Calculated properties

Task: estimate the transition-state theory on optB88-vdW//r2SCAN+rVV10 (no better than guessing on published processes) result for the initial uptake of bis(acetylacetonato)dicarbonylruthenium after the inhibitor (dimethylamino)trimethylsilane (100 Pa; a full layer wherever it stays) on bare Ru(0001) as against amorphous SiO₂ with 4.1 × 10¹⁴ OH/cm² (p_precursor = 10 Pa) (remark: r2SCAN+rVV10 missed its lab check on sticking probabilities; first steps on ideal surfaces, not a film's selectivity; one patch of a glass that a learned potential made; the slab has a lower form; this approach missed its lab check on selectivity; uptake on Ru(0001) is rough; uptake on SiO2 is rough).
Answer: log10 of the uptake rate on Ru(0001) over that on SiO2 (150 °C) 28.8

Q: What does r2SCAN+rVV10 give for Sn(OMe)4 adsorbed on bare Cu(111) (molecular adsorbate, areal density 1.14 nm⁻²) (remark: partly dissociated, with a bond stretched by over 18%)?
A: The shortest bond from adsorbate Sn to surface Cu is 2.45 Å, the shortest bond from adsorbate O to surface Cu is 2.02 Å and the largest change in Sn-O bond length on adsorption is 0.380 Å.

Task: estimate the harmonic transition-state theory on rev-vdW-DF2 result for the reaction Ru(EtCp)(dmpd)* → Ru(dmpd)* + (EtCp)* on Ru(0001) precovered with 5.0 O per nm² (1.59 nm² cell, dmpd: 2,4-dimethylpentadienyl) (remark: this method missed its lab check on clean surfaces' barriers; the saddle is mainly another motion than the bond's breaking; may be too fast, as any rise to the separated fragments isn't counted).
Answer: log10 of the forward rate constant in s⁻¹ (200 °C) -6.4, log10 of the forward rate constant in s⁻¹ (300 °C) -3.0, log10 of the forward rate constant in s⁻¹ (400 °C) -0.6 and log10 of the reaction probability per collision from the gas (300 °C, if the layer doesn't block it) -7.2

Q: What does PBEsol on r2SCAN geometries give for P substituting for O at a prismatic stacking fault (PSF) on (11-20) in hexagonal ZnO in P6₃mc, No. 186 (shift vector 1/2[1-101], supercell charge -1) (remark: not checked against measurements)?
A: The segregation energy (on the site nearest the fault plane, negative if bound) is -0.234 eV.

Q: What does r2SCAN+rVV10 give for polar o-Hf₀.₅Zr₀.₅O₂ with 12.5% of the cations replaced by In and 3.12% of the O sites left vacant as compensation (zero stress, one Hf₁₄Zr₁₄In₄O₆₂ special quasirandom structure (SQS))?
A: The volume per cation site is 33.78 Å³ and the mean polar displacement of the anions from their fluorite sites is 0.227 Å.

Q: What does r2SCAN+rVV10 give for polar o-ZrO₂ with 6.25% of the cations replaced by Sr and 3.12% of the O sites left vacant as compensation ((001) film, +2% biaxial strain, Zr₃₀Sr₂O₆₂ SQS cell, single domain, axis 1 = long axis, axis 3 ∥ P (fluorite reference)) (remark: not checked against measurements)?
A: The piezoelectric constant d33,f of a clamped film (along its normal) is -6.81 pm/V.

Task: estimate the rev-vdW-DF2 result for atomic I adsorbed on Si-terminated C54-TiSi2(111).
Answer: zero-point energy change on adsorption 0.01 eV, net Bader charge on the adsorbate -0.40 e, work function change on adsorption (one adsorbate per 1.36 nm²) 0.11 eV and highest harmonic wavenumber of the adsorbate 101 cm-1

Task: estimate the PBEsol ΔSCF on r2SCAN+rVV10 geometries result for a C atom (bonded to 4 F) of intact adsorbed CF4 on (-111)-oriented monoclinic HfO₂ after surface hydroxylation (2.3 × 10¹⁴ terminal and 2.3 × 10¹⁴ bridging OH groups/cm²) (at a coverage of 0.76/nm²) (remark: not checked against measurements; less sure, as electrons probably drifted into a level that the hole pulls down).
Answer: core-level C 1s binding-energy shift (relative to C bonded to 4 F in gaseous CF4) -0.86 eV

Task: estimate the optB88-vdW//rev-vdW-DF2 result for the reaction CH2OH* → HCHO* + H* on Mo/Si-terminated tetragonal MoSi2(110) (remark: the same calculation in rev-vdW-DF2 missed its lab check).
Answer: activation barrier from the adsorbed reactant 0.76 eV

Task: estimate the r2SCAN+rVV10 result for the reaction Zr* + 4 F* + Zn(C2H5)2(g) → Zr vacancy + ZrF3(C2H5)(g) + ZnF(C2H5)(g) at a top Zr atom (originally bonded to already come out onto the surface, 6.4 Å from its site, and has 6 F) on fluorinated monoclinic ZrO2(-111), with 18.0 F per nm² (in a rebuilt form of the surface, 1.33 nm² cell) (remark: this method missed its lab check on which materials etch; the surface has many rebuilt forms, and lower ones may exist; the surface is metastable, as it has a lower form).
Answer: overall reaction energy per atom removed 3.65 eV

Task: estimate the B2GP-PLYP-D3(BJ)//ωB97X-D3(BJ) result for the gas-phase dissociative ionization e⁻ + Zr(iPr)Cl3 → ZrCl3 + iPr⁺ + 2 e⁻ (remark: not checked against measurements).
Answer: thermochemical threshold energy at 0 K 10.08 eV

Q: What does HSE06 (relaxed in HSE06) give for a molecule of N₂ occupying an interstice in an amorphous oxide of Ga and Zn in the atomic ratio 2:1 (void-adjacent site, q = 0 geometry: N₂ molecule, no metal bond on one N, d(N–Zn) = 2.34 Å for the other, E_F = E_CBM, referenced to gas-phase N₂) (remark: a learned potential made the glass; not checked against measurements; without dispersion; one site in one model)?
A: The formation energy (charge 0) is 0.89 eV.

Q: What does ωB97M-V//ωB97X-D3(BJ) give for the product complex of the gas-phase ligand exchange Cu(dmap)2 + Si2H6 → CuH(dmap) + CH3N(CH3)CH2CH(CH3)OSiH2SiH3 (doublet; dmap: 1-dimethylamino-2-propoxide) (remark: not checked against measurements)?
A: The enthalpy at 298 K relative to the separated reactants is -42.4 kJ/mol.

Q: What does DFT (PBEsol) give for Gd/Ta co-substituted Pca2₁ Hf₀.₅Zr₀.₅O₂ (Gd on 3.12% of cation sites, Ta on 3.12% of cation sites) (zero stress, one Hf₁₅Zr₁₅GdTaO₆₄ special quasirandom structure (SQS)) (remark: not checked against measurements)?
A: The mean optical permittivity is 5.34.

Task: estimate the r2SCAN+rVV10 result for cubic zinc-blende GaN with 12.5% of the cations substituted by Zn and 4.17% by Mo (zero stress, one Ga₄₀Zn₆Mo₂N₄₈ special quasirandom structure (SQS)) (remark: not checked against measurements).
Answer: energy relative to the wurtzite phase 4.6 meV per formula unit

Q: What does HSE06 on r2SCAN geometries give for an intrinsic (111) stacking fault in compositionally disordered zinc-blende Ga₀.₈₃₃In₀.₁₆₇As (without solute segregation) (remark: the same calculation in r2SCAN missed its lab check)?
A: The fault energy is 39.6 mJ/m².

Q: What does r2SCAN+rVV10 give for the etch step (*Si)2Si(OH)2 + H2O(g) + NH3(g) → (*Si)Si(OH)3 + *SiH + NH3(g) (H2O breaking the Si-Si back bond, with NH3 as the proton's relay; once the site has reacted with 1 H2O) on (2×1) Si(100) with H on every dimer atom, one each (periodic surface cell, 1.18 nm² in area) (remark: not checked against measurements)?
A: The co-adsorption energy of both molecules before reaction (negative if bound) is -1.05 eV, the reaction energy (from the separated reactants to the separated products) is -0.84 eV, the reaction energy (from the separated reactants to the separated products, at the best site found) is -0.91 eV, the reaction energy (from the separated reactants to the adsorbed products, before desorption) is -1.38 eV and the desorption energy of the gaseous product is 0.54 eV.

Task: estimate the rev-vdW-DF2//r2SCAN+rVV10 result for tricarbonyl(trimethylenemethane)ruthenium adsorbed on a full inhibitor layer of 3-hexyne (bound by hexyne → C6H9* + ½ H2; 3.4 per nm²) on bare W(110) (1.48 nm² cell) (remark: not checked against measurements).
Answer: molecular adsorption energy (negative if bound) -0.41 eV

Task: estimate the DFT (r2SCAN) result for Co on Cu's site in Cu2O in Pn-3m.
Answer: distance from the Co atom to its nearest neighbour, O (charge +1) 1.84 Å, displacement of the Co atom from the lattice site (charge +1) 0.00 Å, distance from the Co atom to its nearest neighbour, O (charge 0) 1.84 Å and displacement of the Co atom from the lattice site (charge 0) 0.00 Å

Q: What does CCSD(T)//PBE0-D3(BJ) give for the gas-phase reaction [CuCl]2 → 2 CuCl (remark: not checked against measurements)?
A: The dissociation enthalpy at 298 K is 222.9 kJ/mol.

Q: What does DLPNO-CCSD(T)/CBS//B3LYP-D4 plus ωB97M-V/SMD solvation give for the aqueous cleavage of the Al-O bond of Al(OH)2(H2O)-OSi(OH)3 (a cluster model of a silicate of Al) by HCl (3 further explicit waters, etchant at 1 mol/L, its parts already together, a path on which the metal first binds the new group) (remark: this method missed its lab check; the metal has fewer neighbors than in many solids, so may react far more easily than its film; the metal may hold too few waters; ωB97M-V's barriers on metals are below measured ones; forms with a further bridge, which can be much lower, were left out)?
A: The Gibbs energy barrier at 25 °C (largest rise from the reactants or any minimum reached first) is 48.7 kJ/mol and the log10 of the Eyring rate per bond in s⁻¹ (25 °C, 1 mol/L of preassociated etchant) is 4.3.

Q: What does r2SCAN+rVV10 give for Y,Si-codoped polar orthorhombic (Pca2_1) ZrO₂ with Y on 6.25% and Si on 3.12% of the cation sites and compensating vacancies on 1.56% of the O sites (zero stress, one Zr₂₉Y₂SiO₆₃ special quasirandom structure (SQS))?
A: The density is 5.867 g/cm³ and the effective polar phonon frequency is 288 cm-1.

Q: What does DFT (r2SCAN) give for ZnO (space group P6_3mc) doped with 8.8×10²⁰ cm⁻³ of Ti replacing 2.08% of the Zn atoms (neutral dopants in a periodic supercell, undoped r2SCAN lattice parameters, without SOC) (remark: not checked against measurements)?
A: The mean energy of the lowest Ti d level in the conduction band (above the valence band edge) is 2.91 eV, the bottom of the lowest Ti d level in the conduction band (above the valence band edge) is 2.81 eV, the top of the lowest Ti d level in the conduction band (above the valence band edge) is 2.92 eV, the filling of the lowest Ti d level in the conduction band is 0.0 % and the share on Ti of the lowest Ti d level in the conduction band is 76 %.

Q: What does scalar-relativistic MP2 give for a pair of neutral B atoms in vacuum (collision treated classically, repulsive wall only, lowest state found, as a function of relative translational energy) (remark: not checked against measurements)?
A: The momentum-transfer cross section (at 100 eV) is 0.965 Å², the momentum-transfer cross section (at 300 eV) is 0.403 Å², the momentum-transfer cross section (at 1000 eV) is 0.136 Å² and the momentum-transfer cross section (at 3000 eV) is 0.0385 Å².

Q: What does scalar-relativistic ωB97M-V give for the isolated neutral Cr–Os diatomic system (most stable electronic state found, E = 0 for the dissociated atoms) (remark: not checked against measurements)?
A: The interaction energy (0.3 Å apart) is 10083.1 eV, the interaction energy (0.35 Å apart) is 6712.0 eV, the interaction energy (0.4 Å apart) is 4560.8 eV, the interaction energy (0.45 Å apart) is 3183.6 eV, the interaction energy (0.5 Å apart) is 2284.7 eV and the interaction energy (0.6 Å apart) is 1243.6 eV.

Q: What does CCSD(T)//ωB97X-D3(BJ) give for dissociative ionization of gaseous Co(CO)₂(NO) by electron impact to give Co(CO)₂ + NO⁺ + 2 e⁻ (remark: not checked against measurements; some of this molecule's thresholds have a large triples correction)?
A: The thermochemical threshold energy at 0 K is 10.96 eV.

Task: estimate the DFT (r2SCAN) result for interstitial F in IrAl in Pm-3m (most stable site, F next to 2 Al and 2 Ir) (remark: the real crystal is probably full of vacancies, unlike this ideal one).
Answer: shortest F-Al distance 1.78 Å, shortest F-Ir distance 2.23 Å and distance of F from the nearest ideal Al site 1.55 Å

Q: What does ωB97M(2)//PBE0-D3(BJ) give for the gas-phase reaction ZnMe2(thf) → ZnMe2 + THF (thf: tetrahydrofuran) (remark: not checked against measurements)?
A: The bond dissociation enthalpy at 298 K is 29.1 kJ/mol.

Q: What does DFT-LDA give for polar orthorhombic (Pca21) HfO2 with La on 6.25% of the cation sites, Al on 6.25% of the cation sites and compensating vacancies on 3.12% of the O sites (stress-free, one quasi-random Hf28La2Al2O62 cell, single domain, axis 1 the long one and 3 along the polarization as counted from fluorite) (remark: not checked against measurements; the polar phase is strongly distorted)?
A: The piezoelectric constant e33 is -1.47 C/m², the piezoelectric constant e31 is -0.52 C/m², the piezoelectric constant e32 is -1.73 C/m², the piezoelectric constant e15 is -0.10 C/m² and the piezoelectric constant e24 is 0.71 C/m².

Task: estimate the rev-vdW-DF2//r2SCAN+rVV10 result for an inhibitor layer of acetylacetone (enol) (bound by Hacac + OH* → C5H7O2* + H2O) on wurtzite CoO(0001) with 5.7 bridging OH per nm² (a model of cobalt's native oxide) (1.40 nm² cell) (remark: r2SCAN+rVV10 missed its lab check on layers' densities and losses; this method nearly closes the oxide's gap).
Answer: saturation coverage (until sites run out or further molecules gain over 0.9 eV less than the first) 2.8 molecules per nm²

Q: What does PBE0-D4//rev-vdW-DF2 give for solid Zn(C9H16NO)2 (C9H16NO has SMILES CCCCN=C(C)C=C(C)[O-]) (molecular solid, space group: P-1, formula units per primitive cell: 2) (remark: the same calculation in rev-vdW-DF2 missed its lab check on differences between like compounds)?
A: The static sublimation energy (no vibrations) is 128.2 kJ/mol, the sublimation enthalpy at 298 K is 124.1 kJ/mol and the D4 dispersion part of the static sublimation energy is 137.2 kJ/mol.

Task: estimate the ωB97M-V//ωB97X-D3(BJ) result for an intermediate complex in the ligand exchange IrF₆ + BH₃ → IrHF₅ + BH₂F in the gas phase (quartet, whose only reacting bonds are the old Ir-F and the new B-F) (remark: not checked against measurements; strong spin-orbit coupling is left out).
Answer: enthalpy at 298 K relative to the separated reactants -91.5 kJ/mol